At the r2SCAN meta-GGA level, Hf7B6C3 (Cmmm) shows a theoretical band-gap energy of 0.00 eV.
At the r2SCAN meta-GGA level, Zn₅RhSr₂ (I4mm) shows an imaginary part of the interband dielectric function at 0.5 eV of 71, an imaginary part of the interband dielectric function at 0.75 eV of 43, an imaginary part of the interband dielectric function at 1 eV of 32, an imaginary part of the interband dielectric function at 1.25 eV of 22, an imaginary part of the interband dielectric function at 1.5 eV of 23 and an imaginary part of the interband dielectric function at 2 eV of 12.